Crystal & System & Theory & Remark & Shortest Ti–Al interatomic distance [Å] & Grain boundary expansion relative to the clean boundary, measured along the boundary normal [Å] \\
\hline
Ti at the Σ5 [001] symmetric tilt grain boundary with (210) boundary plane in fcc Al & substitutional (Al replaced), solute loading 5.61 atoms per nm² & r²SCAN & the solute changed the boundary's structure & 2.72 & -0.20 \\